DFT results

When the reaction O-H* + HfCpCl3 → O-Hf(C5H5)Cl2* + HCl (HfCpCl3 = trichloro(cyclopentadienyl)hafnium) at a full inhibitor layer of acetic acid (bound by AcOH + OH* → C2H3O2* + H2O; 3.4 per nm²) on amorphous SiO2 with 4.1×10¹⁴ OH/cm² (1.45 nm² supercell) is calculated with r2SCAN+rVV10 (remark: not checked against measurements; an unconfirmed saddle; one patch of a glass that a learned potential made; the slab has a lower form), the energy of the transition state with respect to the separated reactants is 0.63 eV, the E_TS − E_IS, with the adsorbed state as initial state (IS) is 1.55 eV and the increase in TS energy caused by the inhibitor, relative to the uninhibited surface, each at its best site is 1.04 eV.
When the homogeneous gas-phase silylation step MoO2I2 + SiH4 → MoO2(SiH3)I + HI is calculated with ωB97X-D3(BJ), the length of the reacting Mo–I bond in the first reactant is 2.57 Å, the Mo–I Mayer bond order in the first reactant (reacting bond) is 1.12, the q_Hirshfeld(Mo) in the first reactant is 0.75 e, the length of the hydrogen–silicon bond that reacts in the second reactant is 1.48 Å and the MBO of the reacting H–Si bond in reactant 2 is 0.96.
When a Ga atom (bonded to 5 O; 3.96 Å from the defect) at an O vacancy (charge +2; the missing O was bonded to 4 In; nearest metals In at 2.3 Å, In at 2.3 Å, In at 2.6 Å, In at 2.6 Å and In at 3.3 Å) in amorphous InGaZnO_x (In/Ga/Zn molar ratio 4/2/3) is calculated with LAK on r2SCAN geometries (remark: such values missed their lab check; a learned potential made the glass), the quadrupole interaction constant C_Q of the ⁷¹Ga nucleus is 13.7 MHz.
When the reaction Hf* + 4 F* + CH3CN(g) → Hf vacancy + HfF4(CH3CN)(g) at a top Hf atom (originally bonded to 6 F) on (100) HfF4 surface (1.52 nm² surface cell) is calculated with ωB97M-V//r2SCAN+rVV10 (remark: not checked against measurements), the ΔE_overall per atom removed is 2.85 eV.